[rev-vdW-DF2] MoO2(acac) adsorbed on Mo(110), acac: acetylacetonate: nearest-neighbour distance from adsorbate Mo to surface Mo = 2.53 Å, shortest adsorbate-to-substrate H–Mo bond distance = 2.09 Å, shortest adsorbate-to-substrate C–Mo bond distance = 2.26 Å, shortest adsorbate-to-substrate O–Mo bond distance = 2.08 Å, longest carbon-carbon bond length in the adsorbate = 1.51 Å, d_max(Mo-O) within the adsorbate = 2.12 Å